First-principles data

Compound  Space group  Method  Remark  Total magnetic moment per atom [μB/atom]
Sc5Ga2Sb  Cmcm  r2SCAN+rVV10  -  0.0
Ni3Au4  I4/mmm  r²SCAN  the magnetic order is undecided  0.2
ZnSc2Se4 spinel  -  r2SCAN+rVV10  -  0.0
silicon monoselenide  Cmcm  B3LYP  -  0.0
Li2LaGa4  R-3m  r2SCAN+D4  -  0.0
Ni3Se4O10Cl2  C2/m  r2SCAN+U  -  0.1
ZnNiP4O12  C2/c  r2SCAN+U  -  0.0
ordered Sn0.125Si0.875  P-43m  r2SCAN+rVV10  -  0.0
CrVO4-type indium vanadate  -  HSE06+D3  -  0.0
Gd5Ni2Sb  I4/mcm  r2SCAN+rVV10  -  4.9
Li2SnSe3  Cc  r²SCAN  -  0.0
WMo2  Fmmm  r²SCAN  -  0.0